* Au4GeSb3 [Pm-3m], point defect Ni_{Au} (next to 6 Sb), site fraction 1/16: AM05 (remark: doubtful: it includes the strain energy of another functional's geometry) substitution energy -0.19 eV
* In5P3S3 [Pm], point defect Pb_{In} (next to 1 P and 3 S), site fraction 1/15: r2SCAN substitution energy 1.55 eV
* Nb2AlC MAX phase [P63/mmc], point defect O_{C}, site fraction 1/8: SOGGA11 (remark: doubtful: it includes the strain energy of another functional's geometry) substitution energy -0.19 eV
* Ni2In3 [P-3m1], Mo substituting for Ni, 1 in 12: r2SCAN (remark: doubtful) substitution energy 2.16 eV
* Sr2Au4Al3Ge [P-4m2], point defect Si_{Ge}, site fraction 1/4: r2SCAN substitution energy 0.04 eV
* LaRh2GaGe [I4mm], point defect Al_{Ga}, site fraction 1/5: MACE-MPA-0 (machine-learned potential) substitution energy -0.17 eV
* MgC2 [P42/mnm], point defect Se_{Mg}, site fraction 1/16: r2SCAN+SOC substitution energy 5.29 eV
* CoPt7 [Fm-3m], Mn substituting for Co, 1 in 4: PET-OMat-S (machine-learned potential) substitution energy -1.23 eV